DFT results

Crystal	Space group	System	Theory	m_e* [mₑ]	experimental value
indium monophosphide	-	external pressure of 3 GPa	GLLB-SC	0.10	InP (zincblende, F-43m) at ambient pressure: electron mass 0.08 m_e (298 K)
cubic BAs	F-43m	at 3 GPa	DFT-r2SCAN	0.28	-